Computed values

NbBiSr2O6 (space group P4/mmm)
functional: GGA-PBEsol
density of states within about 0.2 eV of the Fermi level: 0.122 states/eV per atom

Ag3Al (space group Fm-3m)
functional: GGA-PBEsol
density of states within about 0.2 eV of the Fermi level: 0.264 states/eV per atom
mean Fermi velocity: 13.39 10⁵ m/s
Drude plasma energy (mean over directions): 8.846 eV
resistivity times mean free path, ρλ (mean over directions): 8.612 10⁻¹⁶ Ω m²

ordered Ru2Ge0.5Si0.5 (space group P-6m2)
functional: GGA-PBEsol
density of states within about 0.2 eV of the Fermi level: 1.349 states/eV per atom
spin polarisation near the Fermi level: -19.12 %
largest spin moment on one atom: 0.429 μB

CuPdNiSn (space group F-43m), on the lattice of CuPdNiGa
functional: r2SCAN+rVV10
density of states within about 0.2 eV of the Fermi level: 0.410 states/eV per atom
mean Fermi velocity: 8.258 10⁵ m/s
largest spin moment on one atom: 0.000 μB

CoFe3B4 (space group Pm), under uniaxial strain of -1% in the [001] direction
functional: GGA-PBEsol
density of states within about 0.2 eV of the Fermi level: 0.741 states/eV per atom
spin polarisation near the Fermi level: -76.29 %
largest spin moment on one atom: 1.155 μB
energy relative to the unstrained cell: 0.634 meV/atom
uniaxial stress, positive in tension: -2.297 GPa

LaCuMo2O6 (space group P4/mmm)
functional: GGA-PBEsol
density of states within about 0.2 eV of the Fermi level: 0.394 states/eV per atom

Mg2GeCuO4 (space group R3m)
functional: GGA-PBE
density of states within about 0.2 eV of the Fermi level: 0.431 states/eV per atom

Ag6GaBi (space group Pmm2)
functional: GGA-PBE
density of states within about 0.2 eV of the Fermi level: 0.303 states/eV per atom

ordered Hf0.5Zr0.5N (space group P4/mmm), uniaxial [100] strain of +2%, laterally clamped
functional: rev-vdW-DF2
density of states within about 0.2 eV of the Fermi level: 0.316 states/eV per atom
mean Fermi velocity: 9.935 10⁵ m/s
energy relative to the unstrained cell: 6.615 meV/atom
uniaxial stress, positive in tension: 8.640 GPa

VO2, sheet
functional: GGA-PBE
density of states within about 0.2 eV of the Fermi level: 0.494 states/eV per atom
spin polarisation near the Fermi level: 99.54 %
largest spin moment on one atom: 0.846 μB

InCuTe2 (space group R-3m)
functional: LDA (VWN)
density of states within about 0.2 eV of the Fermi level: 0.600 states/eV per atom
mean Fermi velocity: 6.677 10⁵ m/s

MnTlCs2H6 (space group Fm-3m)
functional: vdW-DF-C09
density of states within about 0.2 eV of the Fermi level: 0.427 states/eV per atom
spin polarisation near the Fermi level: -30.55 %
largest spin moment on one atom: 3.040 μB

NiSi (space group P213), in the unit cell of IrSi
functional: GGA-PBE
density of states within about 0.2 eV of the Fermi level: 0.407 states/eV per atom

Al2Cr2MoNbC2 (space group P3m1)
functional: rSCAN
density of states within about 0.2 eV of the Fermi level: 0.534 states/eV per atom

ordered Hf0.5Zr0.5WP2 (space group Pmm2), -0.75% (010) biaxial strain
functional: r²SCAN
remark: doubtful
density of states within about 0.2 eV of the Fermi level: 0.120 states/eV per atom

TaC2 (space group P6/mmm), on the lattice of TaB2
functional: DFT-LDA
density of states within about 0.2 eV of the Fermi level: 0.466 states/eV per atom
mean Fermi velocity: 8.040 10⁵ m/s